Calculated properties

Crystal; Space group; Case; Method; Density of states within about 0.4 eV of the Fermi level [states/eV per atom]
BaSrGa₆Al₂; P4mm; 1/1 superlattice; mBEEF; 0.271